Calculated properties

Q: What does HSE06 on r2SCAN geometries give for a Ga atom (bonded to 4 O at 1.83 to 1.86 Å) (the highest in coupling of 3 such) in Ga-Zn-O in the amorphous phase (Ga:Zn at. ratio 1:2) (quenched, defect-free, sample ID 4) (remark: such values missed their lab check; a learned potential made the glass)?
A: The C_Q (e²qQ/h) of ⁷¹Ga is 18.9 MHz.

Task: estimate the r²SCAN result for a Ga atom (bonded to 4 O; to 5 O without the defect; 3.43 Å from the defect) at interstitial H (charge +1; as a hydroxyl; nearest metals Ga at 2.5 Å, Ga at 2.6 Å, Ga at 2.7 Å, Zn at 2.9 Å and Ga at 2.9 Å) in Ga-Zn-O in the amorphous phase (Ga:Zn at. ratio 2:1) (remark: such values missed their lab check; a learned potential made the glass; includes a lasting rearrangement of the glass).
Answer: C_Q (e²qQ/h) of ⁷¹Ga 10.1 MHz and asymmetry ηQ of the quadrupole coupling tensor 0.26

Q: What does LAK on r2SCAN geometries give for a Ga atom (bonded to 4 O; 2.36 Å from the defect) at an O vacancy holding two H (charge +2; as one H on metal and a hydroxyl; the missing O was bonded to 2 Ga and 1 Zn; nearest metals Zn at 1.7 Å, Ga at 1.8 Å, Ga at 3.0 Å, Ga at 3.1 Å and Ga at 3.6 Å) in Ga-Zn-O in the amorphous phase (Ga:Zn at. ratio 1:1) (remark: such values missed their lab check; a learned potential made the glass; includes a lasting rearrangement of the glass)?
A: The C_Q (e²qQ/h) of ⁷¹Ga is 18.1 MHz.

Task: estimate the r²SCAN result for a Ga atom (bonded to 4 O at 1.81 to 1.88 Å) (the higher in coupling of 2 such) in In-Ga-O in the amorphous phase (In:Ga at. ratio 1:5) (quenched, defect-free, sample ID 6) (remark: such values missed their lab check; a learned potential made the glass).
Answer: C_Q (e²qQ/h) of ⁷¹Ga 22.5 MHz and asymmetry ηQ of the quadrupole coupling tensor 0.49